PbSn2HgTe4 (Pmmm), Au substituting for Sn, 1 in 8 by OFR2 (remark: doubtful: it includes the strain energy of another functional's geometry) -> substitution energy E_sub 0.9 eV
AsGaIn₅P₅ (Cm), Te dopant on a P site (site 5 of 5), 1 in 15 by r²SCAN (remark: doubtful) -> substitution energy E_sub 0.7 eV
monoclinic scandium oxide, Cu dopant on a Sc site (site 2 of 3), 1 in 12 by HSE -> substitution energy E_sub 8.9 eV
CaFeNP (P4/nmm), Zr dopant on a Ca site, 1 in 8 by r2SCAN+SOC (remark: doubtful: it includes the strain energy of another functional's geometry) -> substitution energy E_sub 0.1 eV
Hf4SbAs2P (P-6m2), In substituting for Sb, 1 in 4 by GGA-PBEsol (remark: doubtful) -> substitution energy E_sub 1.5 eV
InSiTe3 (P-31m), Rh substituting for In, 1 in 6 by PET-OMAD-S (machine-learned potential) (remark: doubtful: it includes the strain energy of another functional's geometry) -> substitution energy E_sub -0.2 eV
Co₇B₃ (cobalt boride) (P6₃mc), Mn dopant on a Co site (site 1 of 3), 1 in 28 by GGA-PBEsol -> substitution energy E_sub 0.0 eV
TiV3C2P2 (P3m1), As substituting for P (next to 3 Ti and 3 V), 1 in 8 by r²SCAN -> substitution energy E_sub 0.6 eV
Pt₂Al₃ intermetallic (P3̄m1), W dopant on an Al site (11-fold site), 1 in 27 by mBEEF -> substitution energy E_sub 3.6 eV
Pb₇Se₃SnTe₅ (P1), Na dopant on a Pb site (site 2 of 7), 1 in 14 by r²SCAN -> substitution energy E_sub -0.8 eV
Cu3PSe4 (Pmn21), Pt substituting for Cu (site 2 of 2), 1 in 12 by SCAN+rVV10 (remark: doubtful: it includes the strain energy of another functional's geometry) -> substitution energy E_sub 1.2 eV
Pd₂AuAl intermetallic (P4/mmm), Li dopant on a Pd site, 1 in 16 by r2SCAN+SOC (remark: doubtful: it includes the strain energy of another functional's geometry) -> substitution energy E_sub 0.3 eV
AsCNTi₃ (P3̄m1), P dopant on a N site, 1 in 8 by r²SCAN -> substitution energy E_sub 2.7 eV
Ti2Mo6CN3 (C2), P substituting for N (next to 6 Mo), 1 in 9 by OFR2 (remark: doubtful: it includes the strain energy of another functional's geometry) -> substitution energy E_sub 3.0 eV
stannite CdCu₂SiTe₄, As dopant on a Cd site, 1 in 4 by GGA-PBEsol -> substitution energy E_sub 1.9 eV
MnAg₃Se₄ (manganese silver selenide) (I4̄2m), Mo dopant on a Mn site, 1 in 4 by r²SCAN -> substitution energy E_sub -0.3 eV
Ta4CoP (P4/mcc), Te substituting for P, 1 in 4 by HSE (remark: doubtful: it includes the strain energy of another functional's geometry) -> substitution energy E_sub 3.7 eV
perovskite cadmium metastannate, Ga dopant on a Sn site, 1 in 8 by r2SCAN+D3(BJ)-ATM -> substitution energy E_sub 1.9 eV
tellurium dioxide (Ima2), S dopant on an O site (site 2 of 3), 1 in 32 by MS1 (remark: doubtful: it includes the strain energy of another functional's geometry) -> substitution energy E_sub 2.4 eV
LaRu₂In₂B (lanthanum ruthenium indium boride) (P4/mmm), C dopant on a B site, 1 in 4 by r2SCAN+SOC -> substitution energy E_sub 1.0 eV
CHfSZr (P6̄m2), Ge dopant on a C site, 1 in 8 by r2SCAN+SOC -> substitution energy E_sub 2.7 eV
Co₄Al₁₃ intermetallic (Pnnm), Si dopant on an Al site (site 8 of 15), 1 in 78 by SOGGA11 (remark: doubtful: it includes the strain energy of another functional's geometry) -> substitution energy E_sub 0.8 eV
CrMnPd₆ intermetallic (P4/mmm), Fe dopant on a Mn site, 1 in 4 by SevenNet-l3i5 (machine-learned potential) -> substitution energy E_sub 1.2 eV
trinickel silicide (P6₃/mmc), Al dopant on a Ni site, 1 in 18 by r²SCAN -> substitution energy E_sub -0.5 eV